When substitutional Ge on an In site with added H near the amorphous HfO₂/amorphous In₃GaZn₂O₈ interface (3.3 Å into the a-In₃GaZn₂O₈ from interface 1) is calculated with TASK (remark: one site in one model; shallow levels aren't counted; its depth differs with its charge), the equilibrium trap charge state with E_F at E_v of a-In₃GaZn₂O₈ is 2 e and the thermodynamically stable charge state for E_F at the a-In₃GaZn₂O₈ CBM is 0.00 e.
We ran TASK on an In vacancy near the interface of amorphous Al2O3 on amorphous In3GaZn2O8 (2.3 Å into the amorphous In3GaZn2O8 from interface 1) (remark: one site in one model; shallow levels aren't counted; includes a wider rearrangement of the stack) and found that its equilibrium trap charge state with E_F at E_v of a-In₃GaZn₂O₈ is 2 e and its thermodynamically stable charge state for E_F at the a-In₃GaZn₂O₈ CBM is -3 e.